Simulation summary

DFT (r2SCAN) gives Pb₂SnCGe₂ [I-4m2] a heat of formation of 0.66 eV/atom.
DFT (LDA) predicts that RuIr3 [I4/mmm] (remark: doubtful: it includes the strain energy of another functional's geometry) has a heat of formation of -0.02 eV/atom.
DFT (LDA) gives Ag₂BeI₂Br₂ [Fmm2] (remark: doubtful: it includes the strain energy of another functional's geometry) a heat of formation of -0.69 eV/atom.
DFT-PBEsol gives Cu₂SrTe₂ [I4/mmm] a heat of formation of -0.61 eV/atom.
PET-OMat-S (machine-learned potential) predicts that IrV₆Ge [Pm-3] has a heat of formation of -0.41 eV/atom.
DFT-PBEsol gives Y₂CaP [R-3m] a heat of formation of -0.77 eV/atom.
r2SCAN-L predicts that Pt₆TiAl [P4/mmm] has a heat of formation of -0.77 eV/atom.
DFT (r2SCAN) gives CdSrO₂ [Pnma] a heat of formation of -2.13 eV/atom.
hybrid DFT (HSE06) gives TlLaOSe₂ [Aem2] a heat of formation of -1.73 eV/atom.
PET-OMat-S (machine-learned potential) gives Co₃Fe₂ [I4/mmm] a heat of formation of -0.03 eV/atom.
DFT (LDA) predicts that BeMgC₄ [Cmmm] (remark: doubtful: it includes the strain energy of another functional's geometry) has a heat of formation of 0.72 eV/atom.
DFT-PBEsol gives SrPbCu2As2 [P-3m1] a heat of formation of -0.41 eV/atom.
SevenNet-l3i5 (machine-learned potential) predicts that InMgRbF₄ [I4mm] has a heat of formation of -2.81 eV/atom.
optB86b-vdW predicts that AlGaIn₂Sb₂P₂ [P1] (remark: doubtful: it includes the strain energy of another functional's geometry) has a heat of formation of -0.20 eV/atom.
optB88-vdW predicts that Al₂Ga₂Sc₃N₇ [R-3m] (remark: doubtful: it includes the strain energy of another functional's geometry) has a heat of formation of -1.34 eV/atom.
MS1 predicts that PbScAgO₄ [I-4] has a heat of formation of -1.43 eV/atom.
DFT (r2SCAN) gives SrPbF6 [R-3] a heat of formation of -2.92 eV/atom.
r2SCAN+D3(BJ)-ATM gives beta-Y₂NCl₃ a heat of formation of -2.52 eV/atom.
rMS-RPBEl predicts that Al₂CuPd [P4/mmm] has a heat of formation of -0.62 eV/atom.
MS1 gives TiHf₃CN₃ [I4mm] (remark: doubtful: it includes the strain energy of another functional's geometry) a heat of formation of -1.58 eV/atom.
TM gives Sn₂SrTe₃ [P-3m1] a heat of formation of -0.76 eV/atom.
AM05 predicts that PtIrRuTi [Pmmm] has a heat of formation of -0.64 eV/atom.
r2SCAN+rVV10 predicts that InBiSb₂Te₆ [Cm] (remark: doubtful: it includes the strain energy of another functional's geometry) has a heat of formation of -0.23 eV/atom.
DFT (LDA) predicts that Al₂CuAgS₂Te₂ [C2] has a heat of formation of -0.56 eV/atom.